ωB97M-V//ωB97X-D3(BJ) gives the reactant complex of the gas-phase oxidative addition Cu(hfac) + CH3CH2I → Cu(C2H5)(hfac)I (singlet; hfac: hexafluoroacetylacetonate) (remark: not checked against measurements) an enthalpy at 298 K relative to the separated reactants of -101.9 kJ/mol. PBEsol (partly with r2SCAN force constants) + T-matrix and Boltzmann transport gives the point defect F_C in 3C-SiC (charge +2, 1 unpaired electron, no free-carrier scattering, 1e20 defects/cm³) (remark: the same calculation in r2SCAN missed its lab check on dopants that give free carriers; the defect's scattering is probably a little low; leaves out scattering by the defect's spin or reorientation; from a small supercell, whose images affect the defect strongly; rough, as an atom is too loosely held to be harmonic) a mean phonon-defect scattering rate (2 THz) of 3.7 ns⁻¹, a mean phonon-defect scattering rate (3 THz) of 580 ns⁻¹, a mean phonon-defect scattering rate (4 THz) of 18 ns⁻¹, a mean phonon-defect scattering rate (6 THz) of 100 ns⁻¹, a mean phonon-defect scattering rate (8 THz) of 140 ns⁻¹ and a mean phonon-defect scattering rate (12 THz) of 94 ns⁻¹. RPBE//rev-vdW-DF2 predicts that the H-elimination step cyclo[CCCH2CH2CCCH2CH]* → cyclo[CCCH2CH2CCCHCH]* + H* on an Ir(100) slab (remark: not checked against measurements) has a reaction energy (each species adsorbed separately) of -0.09 eV. r2SCAN+rVV10 gives the reaction MgCl* + F* → Mg vacancy + MgFCl(g) at a top Mg atom (originally bonded to 3 O and 3 F) on fluorinated MgO(111), with 13.1 F per nm² (1.22 nm² cell) (remark: not checked against measurements) a desorption energy of the etch product of 6.22 eV. rev-vdW-DF2//r2SCAN+rVV10 gives the reaction Pd* + 2 Cl* + 2 CF3COOH(g) → Pd vacancy + Pd(CF3COO)2(g) + 2 HCl(g) at a top Pd atom (originally bonded to 4 Cl) on α-PdCl2(110) (1.55 nm² cell) (remark: r2SCAN+rVV10 missed its lab check on which materials etch) an overall reaction energy per atom removed of 4.29 eV. r2SCAN predicts that an O atom (bonded to 3 Ga; 3.36 Å from the defect) at interstitial H (charge -1; as a hydroxyl; nearest metals Ga at 2.5 Å, Ga at 2.5 Å, Ga at 2.7 Å, Ga at 3.2 Å and Ga at 3.2 Å) in a-Ga2O3 (remark: such values missed their lab check; a learned potential made the glass; metals trap two of the electrons) has a quadrupole coupling C_Q of ¹⁷O of 6.24 MHz and a field-gradient asymmetry η of 0.60. PBE0-D3(BJ)//ωB97X-D3(BJ) predicts that the gas-phase ion-pair formation e⁻ + Hf(iPr)(NMe2)3 → Hf(iPr)(NMe2)2⁺ (rearranged) + NMe2⁻ + e⁻ (remark: not checked against measurements) has a thermochemical threshold energy at 0 K of 8.93 eV. HSE06 gives As_Ga defect close to the pseudomorphic In0.5Ga0.5As-on-InP(001) interface (2.3 Å into the In0.5Ga0.5As from interface 1, at a site bonded to 4 As) (remark: one site in one model; this method missed its lab check) a transition level above valence band of In0.5Ga0.5As (+2/+1) of 0.17 eV, a transition level below conduction band of In0.5Ga0.5As (+2/+1) of 0.35 eV, a transition level above valence band of InP (+2/+1) of 0.63 eV, a transition level below conduction band of InP (+2/+1) of 0.69 eV, a transition level above valence band of In0.5Ga0.5As (+1/0) of 0.46 eV and a transition level below conduction band of In0.5Ga0.5As (+1/0) of 0.05 eV. harmonic transition-state theory on rev-vdW-DF2 gives MoI4_ads + H_ads → MoI3_ads + HI_ads on the Si termination of hexagonal MoSi2(10-11) (remark: this method missed its lab check on barriers; the surface itself rearranges; the path's real top is probably higher; only an estimate, as no saddle converged; further bonds break past the saddle) a log10 of the forward rate constant in s⁻¹ (200 °C, per site at unit coverages) of 1.7, a log10 of the forward rate constant in s⁻¹ (300 °C, per site at unit coverages) of 3.9, a log10 of the forward rate constant in s⁻¹ (400 °C, per site at unit coverages) of 5.4 and a log10 of the backward rate constant in s⁻¹ (300 °C, per site at unit coverages) of 12.2. r2SCAN gives a free-standing 0.98 nm thick (100) film of Nb3Al in Pm-3n (7 atomic layers, both faces Al/Nb-terminated, 300 K, current along the less conductive in-plane <100> axis, by projection on atomic spheres) (remark: magnetic here, unlike the bulk, perhaps spuriously; functionals differ widely on its moments) a share of the ballistic conductance (layer 1 from the top, Al/Nb) of 16.4 %, a share of the ballistic conductance (layer 2 from the top, Nb) of 7.5 %, a share of the ballistic conductance (layer 3 from the top, Al/Nb) of 21.5 %, a share of the ballistic conductance (layer 4 from the top, Nb) of 8.6 %, a share of the ballistic conductance (layer 5 from the top, Al/Nb) of 14.4 % and a share of the ballistic conductance (layer 6 from the top, Nb) of 9.1 %. LAK on r2SCAN geometries gives an O atom (bonded to 2 Ga and 1 Zn; 2.71 Å from the defect) at interstitial H (charge -1; as a hydroxyl; nearest metals Ga at 2.4 Å, Ga at 2.6 Å, Ga at 2.8 Å, Ga at 2.9 Å and Ga at 3.1 Å) in amorphous GaZnO_x (Ga/Zn = 2/1) (remark: such values missed their lab check; a learned potential made the glass; metals trap two of the electrons) a quadrupole coupling C_Q of ¹⁷O of 4.83 MHz. PBE0-D3(BJ)//ωB97X-D3(BJ) gives gaseous GeCl2(CO) (name: carbonyldichlorogermanium) (remark: not checked against measurements; another form is lower in this method) an adiabatic electron affinity (the anion is in loosely held pieces) of 1.43 eV and an anion vertical detachment energy (the anion is in loosely held pieces) of 1.75 eV. HSE06//r2SCAN+rVV10 gives the removal of one surface atom as SiI4(g) on bare buckled-dimer Si(100), p(2×2) cell, following iodine adsorption to 10.2 × 10¹⁴ cm⁻² (1.18 nm² cell) (remark: not checked against measurements; a rebuilt layer, which a real surface needn't reach; an upper bound) a removal energy (at the easiest site found, with any ligands taken from the surface) of 0.36 eV. RPBE at r2SCAN's lattice gives N on O's site next to a vacancy of Al in rhombohedral LaAlO3 in R-3c (charge +2, C1 symmetry, local vibrational mode: the highest of 3 found about its light atoms) (remark: its lab check passed, but had no case like this) a harmonic wavenumber of 1201 cm-1. LAK on r2SCAN geometries predicts that MgZnO2 (space group 26, Pmc2₁) with an Nb concentration of 6.6×10²⁰ cm⁻³ on Mg sites (3.12% of them) (ordered alloy, periodic array of neutral dopants, at the undoped r2SCAN lattice, no spin-orbit coupling) (remark: the same calculation in HSE06 missed its lab check) has an optical effective mass along a (undoped host with as many electrons in rigid bands) of 0.432 m_e, an optical effective mass along b (undoped host with as many electrons in rigid bands) of 0.449 m_e and an optical effective mass along c (undoped host with as many electrons in rigid bands) of 0.442 m_e. rev-vdW-DF2 gives O* on Al/Ru-terminated RuAl(110) (the most weakly bound atom of an adsorbed layer of 5.3 O atoms/nm² (4 per cell), with the others left on the surface, most stable site) a largest displacement of a host atom (in the cell, from all its O atoms together) of 0.30 Å and a strain energy of the host lattice (in the cell, from all its O atoms together) of 0.74 eV. RPBE at r2SCAN's lattice predicts that the (Si_Zr + C_O) complex in baddeleyite (ZrO2) (charge -2, at a 4-fold site of O, C1 symmetry) (remark: the structure may be metastable in r2SCAN) has a mean distance from Si to 3 O neighbours (for the defect's Si) of 1.696 Å and a bond length C-Si (at the defect) of 1.822 Å. transition-state theory on HSE06-D3(BJ)//r2SCAN+rVV10 gives the reaction PH2* + H* → PH* + H2(g) (elimination from an adsorbed fragment; the group's H leaves with the other site's H) at two bonded surface atoms (Ga-PH2 and Sb-H) on otherwise clean GaSb(110) (1.58 nm² cell) (remark: not checked against measurements; a higher saddle may lie on the way) a log10 of the rate constant of crossing the barrier in s⁻¹ (400 °C) of 1.8, a log10 of the rate constant of crossing the barrier in s⁻¹ (550 °C) of 4.0 and a log10 of the rate constant of crossing the barrier in s⁻¹ (700 °C) of 5.5. PBEsol predicts that polar orthorhombic (Pca21) Hf0.5Zr0.5O2 with Sc on 12.5% of the cation sites and compensating vacancies on 3.12% of the O sites ((001) film at -2% biaxial strain, one quasi-random Hf14Zr14Sc4O62 cell, uniform polarization reversal with the polar and spacer layers swapping roles) (remark: not checked against measurements; the polar phase is strongly distorted) has a switching barrier of 41.6 meV per formula unit, an energy of the reversed state relative to the start, with the dopants left in place of 39.5 meV per formula unit and a spontaneous polarization (half the charge switched along c) of 41.6 μC/cm². optB88-vdW//rev-vdW-DF2 gives the reaction Cu(hfac)2(g) + SiH4(g) → Cu(s) + SiH3OC(CF3)(CHC(CF3)(O))(g) + Hhfac(g) (Hhfac: hexafluoroacetylacetone (enol), hfac: hexafluoroacetylacetonate) (remark: this method missed its lab check, putting depositions too far uphill) an electronic reaction energy of -1.18 eV, a reaction free energy with each gas at 1 bar (200 °C) of -1.32 eV, a reaction free energy with each gas at 1 bar (300 °C) of -1.37 eV and a reaction free energy with each gas at 1 bar (400 °C) of -1.42 eV. RPBE//rev-vdW-DF2 predicts that atomic H adsorbed on Si-terminated C54-TiSi2(111) precovered with 5.9 I per nm² (1.36 nm² cell) (remark: the same calculation in rev-vdW-DF2 missed its lab check on clean surfaces; the surface itself rearranges; the layer has a lower arrangement that the search missed) has a formation energy (against H2(g)) of 0.22 eV and a change in adsorption energy from the clean surface (positive if weaker) of 0.35 eV. PBEsol predicts that the band of the O-C stretch of CH3 bonded to O (mixed with the Si-O stretch of O bonded to C and Si; 3 modes per cell) at the reacting site after the step O-H* + Si(nPr)(OMe)3 → O-Si(OMe)3* + C3H8 on SiO2(101) (α-cristobalite, 4.9 single silanols/nm²) (1.6 nm² cell) (remark: such values missed their lab check in r2SCAN+rVV10; the product may have lower forms) has a harmonic wavenumber (intensity-weighted mean) of 1087 cm-1. DD-PBE0 gives Cl on O's site in amorphous InGaZnO4 (at an O site originally bonded to Ga at 1.93 Å, Zn at 1.95 Å, Ga at 1.97 Å) (remark: a learned potential made the glass; not checked against measurements; one site in one model) a Fermi level, counted upwards from the conduction band minimum, at which the ion takes two electrons and parts into a neutral O vacancy and a distant ion (charge +1) of 0.37 eV. r2SCAN+rVV10 with HSE06 band edges predicts that N on Te's site in Mg3CdTe4 in P-43m (an ordered alloy, in the growth that favours it most, with chemical potentials relative to the elements of -1.03 eV for N and -1.03 eV for Te) (remark: the defect may not keep this charge in a larger cell; not checked against measurements) has a formation energy with Fermi level at valence band top (charge -2) of 7.00 eV. harmonic transition-state theory on RPBE//rev-vdW-DF2 gives the loss of one H atom from adsorbed CH3CH2I to the Rh(111) surface, leaving CH3CHI* and H*, at a CH2CHCH2 precoverage of 3.0 per nm² (1.01 nm² cell) (remark: the layer rearranges into a higher form than its reference, and a lower one may exist; an adsorbed state may be short-lived; the barrier may be too high, as the path starts above the reactants' lowest state) a log10 of the backward rate constant in s⁻¹ (300 °C, per site at unit coverages) of 11.1. r2SCAN with HSE06 band edges gives the point defect Mn_Zr in orthorhombic perovskite ZrPbO3 in Pbam, No. 55 (in the growth that favours it most, with chemical potentials relative to the elements of -4.33 eV for Mn and -9.04 eV for Zr) (remark: not checked against measurements) a formation energy with Fermi level at valence band top (charge +2) of 0.69 eV, a formation energy with Fermi level at valence band top (charge +1) of 0.60 eV, a formation energy with Fermi level at valence band top (charge 0) of 0.79 eV, a formation energy with Fermi level at valence band top (charge -1) of 2.61 eV, a formation energy with Fermi level at valence band top (charge -2) of 4.93 eV and a formation energy with Fermi level at valence band top (charge -3) of 9.00 eV. r2SCAN+rVV10 gives the etch step *Al + *NH2 + HBr(g) → *Al-Br + NH3(g) (HBr turning NH2 into NH3; once the site has reacted with 2 HBr) on clean AlN(10-10) surface (0.93 nm² cell) (remark: not checked against measurements; other bonds change too) a reaction energy (from the separated reactants to the separated products, at the best site found) of 0.66 eV. r2SCAN ΔSCF on r2SCAN+rVV10 geometries gives a surface Si atom (bonded to 3 N, and to C of the adsorbate; 0.2 Å below the adsorbate-free surface's top heavy atom) beside intact adsorbed C2H4 on pristine (0001) facet of β-phase Si3N4 (coverage 0.67 per nm²) (remark: its lab check passed, but had no case like this; the surface is metastable, as it has a lower form) a core-level Si 2p3/2 binding energy (from the vacuum level of the adsorbate-free surface, calibrated to one measured line) of 105.98 eV, a core-level Si 2p3/2 binding-energy shift (relative to the substrate's own line) of -0.83 eV, an initial-state part of the Si 2p3/2 shift (relative to the substrate's own line) of -0.86 eV and a final-state (screening) part of the Si 2p3/2 shift (relative to the substrate's own line) of 0.03 eV. DLPNO-CCSD(T)/CBS//B3LYP-D4 plus ωB97M-V/SMD solvation predicts that the Si–N bond-breaking reaction between HF and SiF3-NHSiH3 (silicon nitride in the cluster approximation) under aqueous conditions (no further explicit waters, etchant at 1 mol/L, associative path) (remark: this method missed its lab check) has a Gibbs energy of the reactant complex relative to the separated reactants (25 °C) of 24.7 kJ/mol, a Gibbs energy of the first transition state relative to the separated reactants (Si-F forms and H transfer, 25 °C) of 92.4 kJ/mol, a Gibbs energy of the intermediate relative to the separated reactants (adduct, 25 °C) of -47.7 kJ/mol and a Gibbs energy of the product complex relative to the separated reactants (25 °C) of -15.6 kJ/mol. HSE06 on r2SCAN geometries gives a Zn atom (neighbours O at 1.92, 2.01 and 2.03 Å; nearest metal Zn at 2.80 Å; 1.88 Å from the defect) at an O vacancy with one H 2.9 Å away (charge 0; as H on metal; the missing O was bonded to 1 Ga and 3 Zn; the metals nearest to the vacant site are Zn at 1.7 Å, Zn at 1.9 Å, Ga at 3.4 Å, Zn at 3.4 Å and Ga at 3.6 Å) in amorphous GaZnO_x (Ga/Zn = 1/2) (remark: a learned potential made the glass; this form is never the stable one in HSE06) a net s spin on the atom (in its PAW sphere) of 0.069 electrons, a net p spin on the atom (in its PAW sphere) of 0.051 electrons and a net d spin on the atom (in its PAW sphere) of -0.002 electrons. r2SCAN gives the point defect V_Sc in bixbyite Sc2O3 (on the Sc site with 6 O neighbours at a mean 2.12 Å, net spin 1 μB at charge 0 and 0 μB at charge -1) (remark: one charge is never the lowest (negative U); such barriers missed their lab check, and real ones can be far lower) a classical capture barrier from the configuration-coordinate curves (electron capture at charge 0) of 0.66 eV, a Marcus capture barrier (electron capture at charge 0) of 0.83 eV and a Marcus capture barrier (hole capture at charge -1) of 0.00 eV. r2SCAN predicts that the (V_Cd + In_Cd) complex in zinc-blende CdTe in F-43m, No. 216 (charge -1, atom: Te with 1 In at 2.77 Å and 2 Cd at 2.83 Å, 2.6 Å from the defect) has a Bader charge of Te (ground state) of -0.50 e and a change in the Bader charge of Te (from the perfect crystal) of 0.10 e.